Simulation summary

Calculations on Pd$_{6}$AlSb$_{2}$ [P-62m] with DFT-r2SCAN yield a nearest neighbours (Pd–Al) of 2.51 Å and a nearest neighbours (Pd–Sb) of 2.65 Å.

Calculations on FrMoBr6 [C2/c] with r²SCAN+U+rVV10 yield a site moments (Mo) of 1.07 μB.